DFT results

According to rev-vdW-DF2//r²SCAN+rVV10, the reaction Ru(tmm)(CO)3 → Ru(tmm)(CO)2* + CO* (Ru(tmm)(CO)3 = tricarbonyl(trimethylenemethane)ruthenium) at a full inhibitor layer of (dimethylamino)dimethyl(octyl)silane (bound by SiMe2(nOct)(NMe2) → SiC12H28N* + ½ H2; 1.9 per nm²) on bare Ru(0001) (1.57 nm² cell) (remark: not checked against measurements; the top may be a constrained point on the way into the layer) has a transition-state level, with the zero of energy at the separated reactants of -0.16 eV and an ETS(inhibited) − ETS(uninhibited), each at its best site of 3.18 eV.
According to ωB97M-V//r²SCAN+rVV10, the reaction F* + Hf(MeCp)2Me(OMe) → Me* + Hf(MeCp)2F(OMe) (Hf(MeCp)2Me(OMe) = methoxo(methyl)bis(methylcyclopentadienyl)hafnium) on amorphous SiO2 slab terminated by 4.1 F per nm² (1.45 nm² supercell) (remark: r2SCAN+rVV10 missed its lab check on barriers; a lower path may exist; one patch of a glass that a learned potential made; the slab has a lower form) has a transition-state level, with the zero of energy at the separated reactants of 0.23 eV.
According to r²SCAN+rVV10, the reaction Mo(cht)(CO)3 → Mo(cht)(CO)2* + CO* (and then CO leaves to the gas; Mo(cht)(CO)3 = tricarbonyl(cycloheptatriene)molybdenum) at a full inhibitor layer of bis(dimethylamino)dimethylsilane (bound by SiMe2(NMe2)2 → SiC4H12N* + C2H6N*; 1.1 per nm²), less one molecule per cell, on clean TiN(100) (1.78 nm² supercell) (remark: not checked against measurements; a spectator ligand has slipped on or left its metal) has a transition-state level, with the zero of energy at the separated reactants of -1.51 eV, an energy barrier with respect to the adsorbed state of 0.66 eV and an ETS(inhibited) − ETS(uninhibited), each at its best site of -0.45 eV.
At the HSE06-D3(BJ)//r²SCAN+rVV10 level, the reaction O-H* + Hf(NMe2)4 → O-Hf(NMe2)3* + HNMe2 (Hf(NMe2)4 = tetrakis(dimethylamido)hafnium) at a full inhibitor layer of butyltrihydroxysilane (bound by Si(nBu)(OH)3 + OH* → SiC4H11O3* + H2O; 4.2 per nm²), less one molecule per cell, on a-HfO2 with an OH site density of 6.7 sites/nm² (1.19 nm² supercell) (remark: not checked against measurements; one patch of a glass that a learned potential made; the inhibitors move aside, over an unknown barrier; the reference layer relaxed to a lower form) shows a transition-state level, with the zero of energy at the separated reactants of 2.24 eV, an energy barrier with respect to the adsorbed state of 3.22 eV, an ETS(inhibited) − ETS(uninhibited), each at its best site of 4.29 eV, a reaction energy to the adsorbed products, relative to the separated reactants of 1.42 eV and a ΔE, separated reactants → separated products of 0.57 eV.
According to optB88-vdW//r²SCAN+rVV10, the reaction Ru(chd)(CO)3 → Ru(CO)3* + chd* (Ru(chd)(CO)3 = tricarbonyl(1,3-cyclohexadiene)ruthenium) at a full inhibitor layer of acetylacetone (enol) (bound by Hacac → C5H7O2* + ½ H2; 2.7 per nm²), less one molecule per cell, on clean (111) facet of Cu (1.48 nm² supercell) (remark: not checked against measurements; a higher saddle may lie on the way; the inhibitors move aside, over an unknown barrier) has a transition-state level, with the zero of energy at the separated reactants of -0.71 eV, an energy barrier with respect to the adsorbed state of 0.36 eV and an ETS(inhibited) − ETS(uninhibited), each at its best site of -0.08 eV.
At the rev-vdW-DF2//r²SCAN+rVV10 level, the reaction [C6H5N]H* + Hf(NMe2)4 → [C6H5N]Hf(NMe2)3* + HNMe2 (Hf(NMe2)4 = tetrakis(dimethylamido)hafnium) at a full inhibitor layer of aniline (bound by aniline → C6H6N* + ½ H2; 2.7 per nm²) on clean (110) facet of W (1.48 nm² supercell) (remark: not checked against measurements) shows a transition-state level, with the zero of energy at the separated reactants of 0.31 eV, an energy barrier with respect to the adsorbed state of 1.13 eV, a reaction energy to the adsorbed products, relative to the separated reactants of -0.65 eV and a ΔE, separated reactants → separated products of -0.39 eV.